When V6BiSb3 (R3m) is calculated with PBEsol (remark: doubtful: the cell and its end members may not have kept one structure), the energy of mixing ΔE_mix (reference states: V3Sb2 and V3Bi2, both in space group R-3m) is 14.70 meV atom⁻¹.